Calculated properties

According to r2SCANh, MgTc(BO₃)₂ (R-3) has a computed Eg (direct) of 3.21 eV, a ρ_calc of 4.30 g/cm3 and an energy relative to competing phases of 6 meV/atom.
At the HSE level, AgAuGaAlTe4 (I-4) shows a computed Eg (direct) of 1.08 eV, a ρ_calc of 6.23 g/cm3 and an energy relative to competing phases of 13 meV/atom.
According to PBE0, AcZrNbO₆ (P2/m) has a computed Eg (direct) of 5.98 eV, a computed band gap with SOC of 5.83 eV, a ρ_calc of 6.25 g/cm3 and an energy relative to competing phases of 42 meV/atom.
At the r2SCAN+U level, CuPd₄O₅ (Ama2) shows a computed Eg (direct) of 0.14 eV.
At the HSE level, Ge₂OsTe₂ (P2₁/c) shows a computed Eg (direct) of 0.98 eV.
At the HSEsol level, MgSnAsP (I2₁2₁2₁) shows a computed Eg (direct) of 1.71 eV, a computed band gap with SOC of 1.66 eV, a ρ_calc of 4.02 g/cm3 and an energy relative to competing phases of 10 meV/atom.
At the HSE level, Cs₂BaW₂O₈ (C2/c) shows a computed Eg (direct) of 6.58 eV and a computed band gap with SOC of 6.58 eV.
At the HSE level, BaLaLuTiO₆ (Pc) shows a computed Eg (direct) of 4.63 eV.
According to r2SCAN+U, Mg₂VO₄ (I4₁/amd) has a computed Eg (direct) of 0.72 eV.
At the HSE level, (NO)(PF₆) (P2₁3) shows a computed Eg (direct) of 4.65 eV.
At the HSE level, SrCdSn₂O₆ (P-1) shows a computed Eg (direct) of 3.54 eV, a computed band gap with SOC of 3.49 eV, a ρ_calc of 6.40 g/cm3 and an energy relative to competing phases of 38 meV/atom.
At the r²SCAN level, ScSbO₃ (Pna2₁) shows a computed Eg (direct) of 3.35 eV.
At the HSE level, Cu₃Sn₂Si₃P₆ (I-43m) shows a computed Eg (direct) of 0.56 eV.
According to HSE, t-AlF₃ has a computed Eg (direct) of 10.03 eV. In the lab, AlF3 (R-3c) shows a band gap of 11.0 eV (approximate value).
According to HSE, CsZnSb (P6₃/mmc) has a computed Eg (direct) of 1.23 eV.
At the PBE0 level, ordered K₀.₅Na₀.₅MgHF₂ (Immm) shows a computed Eg (direct) of 7.58 eV and a ρ_calc of 2.58 g/cm3.